Ag4 Rh1 Sc5 [P4/mmm, no. 123] was studied in HSE06 (remark: doubtful: it includes the strain energy of another functional's geometry), where its ΔEf equals -0.47 eV/atom.
Within r²SCAN+rVV10, a free-standing 2D crystal of Ge4 S1 Se3 [P2_1/m, no. 11] (1 monolayer) (remark: doubtful: it relaxed to a cell whose proportions differ from the given one's by over 8%) is found to have a ΔEf of -0.11 eV/atom.
Within PET-OMat-S (machine-learned potential), Mo2 Se1 Te3 [C2/m, no. 12] (remark: doubtful: it includes the strain energy of another functional's geometry) is found to have a ΔEf of -0.36 eV/atom.
Within SOGGA, Mo2 Ta1 Ti1 [Cmcm, no. 63] (remark: doubtful: it includes the strain energy of another functional's geometry) is found to have a ΔEf of -0.10 eV/atom.
TaSn2SSe5 [Cm] was studied in HSE06+D3(BJ) (remark: doubtful: it includes the strain energy of another functional's geometry), where its ΔEf equals -0.57 eV/atom.
Within HSE06, Fe4 Si2 Y1 [P4_2/mnm, no. 136] (remark: doubtful: it includes the strain energy of another functional's geometry) is found to have a ΔEf of -0.17 eV/atom.
Within r²SCAN, Nb1 Pd8 [I4/mmm, no. 139] is found to have a ΔEf of -0.31 eV/atom.
Within HSE06, Mn1 Ni2 Rh1 Se8 [C2/m, no. 12] (remark: not the ground state; doubtful: it includes the strain energy of another functional's geometry) is found to have a ΔEf of -0.41 eV/atom.
Within PBEsol, Ni2 Pt2 W1 [C2/m, no. 12] is found to have a ΔEf of -0.25 eV/atom.
Within r²SCAN+D3(BJ), S1 Sn1 Y2 [I4_1/amd, no. 141] is found to have a ΔEf of -1.61 eV/atom.
Within PBEsol, Lu5ScAl2N [I4mm] is found to have a ΔEf of -0.61 eV/atom.
Within rMS-RPBEl, InSnSb [P3m1] (remark: doubtful: it includes the strain energy of another functional's geometry) is found to have a ΔEf of 0.00 eV/atom.
Na1 P1 Rb2 [P6_3/mmc, no. 194] was studied in PET-OMAD-S (machine-learned potential), where its ΔEf equals -0.23 eV/atom.
Within PBEsol, Ga1 Rh1 Y1 [Pnma, no. 62] is found to have a ΔEf of -0.90 eV/atom.
Within LDA, B1 Cu1 Ti1 [Cmcm, no. 63] (remark: doubtful: it includes the strain energy of another functional's geometry) is found to have a ΔEf of -0.65 eV/atom.
S3 Se1 Sn1 Zr1 [Pmn2_1, no. 31] was studied in LDA (remark: doubtful: it includes the strain energy of another functional's geometry), where its ΔEf equals -0.97 eV/atom.